| crystal | space group | system | method | remark | principal component of A(¹⁹⁵Pt) with the smallest absolute value [MHz] | intermediate-magnitude principal value of the ¹⁹⁵Pt hyperfine tensor [MHz] | largest-magnitude principal ¹⁹⁵Pt HFCC [MHz] | ¹⁹⁵Pt isotropic hyperfine coupling, core-polarization part [MHz] |
|---|---|---|---|---|---|---|---|---|
| wurtzite AlN | P63mc | Pt on Al's site, charge +1, spin 1, about C3v symmetry, nucleus: Pt with 4 N at 2.03 to 2.05 Å, part of the defect and with the most spin | HSE06 hybrid DFT | transition-metal guests' couplings missed their lab check; much of the isotropic part may be the PAW potential's error; the orbital term is left out, and may be large | -636 | -636 | -1350 | -758 |